DFT results

According to DFT-PBE, the (0001) surface of ilmenite-type zinc metastannate (14.3 Å thick) has an ionization energy of 6.87 eV. At the SCAN level, the neutral Te vacancy (site 1 of 3) in Cd2Se3Te3Zn4 in P3m1 (36-atom simulation cell) shows a calculated widest gap near the Fermi level of 0.783 eV and a calculated gap between filled and empty levels of 0.783 eV. At the DFT-PBEsol level, Ni5Pd in C2/m shows a density of states within about 0.2 eV of the Fermi level of 1.630 states/eV per atom, a spin polarisation near the Fermi level of -79.22 % and a largest spin moment on one atom of 0.725 μB. According to DFT-PBE, a two-dimensional crystal of indium monosulfide has a lattice constant a of 3.919 Å, a mean distance to the nearest neighbour of 2.551 Å, a height between the outermost atoms of 5.183 Å and a mean distance from In to its 4 nearest neighbours of 2.620 Å. At the rev-vdW-DF2 level, a two-dimensional crystal of S4SnZr in P2/m (2-layer-thick film) shows an ionization energy of 6.77 eV. According to DFT (LDA), a P substitutional on Se in 1T-platinum diselenide in P-3m1 (with 16.7% phosphorus) (remark: doubtful: the average over energy may be far from the value at the Fermi level itself, and can even change the other way) has a density of states within about 0.4 eV of the Fermi level of 0.250 states/eV per atom. According to DFT-PBEsol, Sn3PtSe8 in R-3m (remark: doubtful: the gap is so narrow that the bands may be inverted) has a mean electron effective mass of 0.59 m_e. At the DFT-PBEsol level, the neutral Ga vacancy (7-fold site) in Ga7Pt3 in Im-3m (40-atom cell, Pt-rich growth conditions) shows a formation energy of 1.32 eV.